DFT results

According to HSE06, monoclinic LaYO₂(O₂) (Cm) has a theoretical Eg^dir of 5.59 eV.